Computed values

MgCoGe (P4/nmm) / MACE-MPA-0 (machine-learned potential) / ΔE_f -0.29 eV atom⁻¹
orthorhombic AgCu5Ti4 (Cmmm) / PET-OMat-S (machine-learned potential) (remark: doubtful: the cell and its end members may not have kept one structure) / formation energy referenced to the I4/mmm phases of Ti2Cu3 and Ti2Ag3 37.61 meV per atom
monoclinic Ta5Ti (P2_1/m), (1 0 0)-oriented surface, film 10.7 angstroms in thickness / HISS / calculated band gap E_g 0.00 eV
orthorhombic AlN4Sc3 (Pmmn), Ti_Sc (site 1 of 3), x_Ti = 8.33% / DFT-r2SCAN / lattice constant a 3.085 Å / length of lattice vector b 4.438 Å / length of lattice vector c 12.37 Å / ⟨d⟩ from the doped site to its 6 NNs 2.137 Å / volumetric strain based on volume per atom -1.384 %
monoclinic LiO2RbZn (C2/m) / DFT-r2SCAN / calculated band gap E_g 2.82 eV
rhombohedral Ge3Se4TeY8 (R-3m), neutral Y_i, 32-site supercell / DFT-PBEsol / density of electronic states g(E) within roughly 0.4 eV on either side of the Fermi level 0.333 states/eV per atom
orthorhombic GaLaSe2 (Pmc2_1), (1 1 0)-oriented surface, film 10.2 angstroms in thickness / DFT-r2SCAN / surface formation energy 0.69 J/m²
tetragonal AgBiMg (P4/nmm) / DFT-HSE06 / density of electronic states g(E) within roughly 0.4 eV on either side of the Fermi level 0.165 states/eV per atom
cubic PoSn (F-43m), (1 1 0)-oriented surface, film 12.7 angstroms in thickness / rVV10 (remark: doubtful: it includes the strain energy of another functional's geometry) / surface formation energy 0.17 J/m²
rhombohedral HITeZr (R3m), nanosheet, 2-layer / DFT (LDA) / m_e* 1.14 m₀
tetragonal AgRh5Se8 (I-4m2), neutral Va_Rh (4-fold site), 28-site supercell / r2SCAN+SOC / density of electronic states g(E) within roughly 0.4 eV on either side of the Fermi level 0.534 states/eV per atom
orthorhombic Ag2CoSc3 (Cmmm) / optB86b-vdW (remark: doubtful: it includes the strain energy of another functional's geometry) / ΔE_f -0.32 eV atom⁻¹